Simulation summary

SnNi5 in Cmmm, orthorhombic, +3% (001) biaxial strain by r2SCAN => maximum first-shell bond length around nickel 2.695 Å, (001) out-of-plane strain -4.057 %
Ni3PdB2 in Fmm2, orthorhombic, +2% axial strain in the [100] direction by r2SCAN => maximum first-shell bond length around nickel 2.206 Å, average transverse strain -0.551 %
o-Ni4B3 by r2SCAN => maximum first-shell bond length around nickel 2.607 Å
NiPt2Fe3 in C2/m, monoclinic, P = 9 GPa by PBEsol => maximum first-shell bond length around nickel 2.609 Å, volumetric change -3.628 %